First-principles data

Sc4Pd2CuGa [R-3m], Ge substituting for Ga, 1 in 4
functional: HISS
density of states within about 0.4 eV of the Fermi level: 0.472 states/eV per atom

Ba₃Mg₂Zn [P4/mmm], neutral Ba on the Mg site, 24-atom cell
functional: r²SCAN
mean outward shift of the defect site's first shell of neighbours: 0.081 Å
largest shift of a host atom: 0.169 Å

(010) Zr₈N₂O surface [C2/m], 3.8 Å film
functional: HSE06
work function: 3.13 eV

(110) Nb₂VW surface [Fm3̄m], 6.7 Å film
functional: PET-OMat-S (machine-learned potential)
surface energy: 2.33 J/m²

(112̄0) Mg₂NiSi surface [P6₃/mmc], 6.1 Å film
functional: HSE06
remark: doubtful
density of states within about 0.2 eV of the Fermi level: 0.340 states/eV per atom

(010) InGa₃AlSb₅ surface [Cm], 4.4 Å film
functional: HISS+SOC
electron affinity: 3.69 eV

hexagonal GaTe [P63/mmc], P substituting for Te, 1 in 16
functional: rVV10
density of states within about 0.4 eV of the Fermi level: 0.112 states/eV per atom

barium tin oxide [Pnma]
functional: r2SCANh
calculated band gap: 3.72 eV
measured: BaSnO3 (phase not stated): band gap = 2.99 eV (single crystal, 297 K, indirect, undoped, extrapolated absorption edge, optical absorption)

Ba₂CuO₃ [Immm]
functional: BEEF-vdW
density of states within about 0.4 eV of the Fermi level: 0.132 states/eV per atom

TlInF3 [C2/m], (110) surface, 12.5 Å film
functional: HSEsol
calculated smallest direct gap: 3.472 eV

CaZn₂Al₂ [P4/nmm]
functional: PET-OMat-S (machine-learned potential)
shear modulus (Hill average): 24.52 GPa
Young's modulus (Hill average): 64.36 GPa
elastic constant C11: 81.14 GPa
elastic constant C12: 33.12 GPa
elastic constant C13: 51.65 GPa
elastic constant C33: 86.71 GPa

β-tungsten monoboride [Cmcm], Ti incorporated on the W sublattice, 1 in 14
functional: HSE06
substitution energy: -2.28 eV

InGe₆Te₈ [R3̄], sheet, 2 layers
functional: r2SCAN+rVV10
calculated band gap: 0.00 eV

Sr₃Ca₂Sb₃ [P6₃/mcm], neutral O at an interstitial site, 32-atom cell
functional: r²SCAN
density of states within about 0.4 eV of the Fermi level: 0.210 states/eV per atom

CoPtNi₂Al₂ [P4mm], Zn incorporated on the Co sublattice, 1 in 4
functional: HISS
density of states within about 0.4 eV of the Fermi level: 0.283 states/eV per atom
spin polarisation near the Fermi level: 0.33 %
net spin moment of the cell: 5.707 μB
largest spin moment on one atom: 1.935 μB

BaSrSi [F-43m], neutral Ba vacancy, 24-atom cell, from the pure elements
functional: PBEsol
formation energy: 2.09 eV